First-principles data

Calculations on an Ir-on-Hf substitution (Ir_Hf) in baddeleyite-type HfO2 (charge +2, spin 3/2, about C1 symmetry, nucleus: Ir with 6 O at 1.86 to 2.01 Å, part of the defect and with the most spin) with DD-PBE0 on HSE06 geometries (remark: transition-metal guests' couplings missed their lab check; the ground state is unsure; much of the isotropic part may be the PAW potential's error; the PAW potential made test molecules' isotropic parts too large; the orbital term is left out, and may be large; the isotropic part lacks core polarization) yield a ¹⁹³Ir isotropic hyperfine parameter a of -72.6 MHz.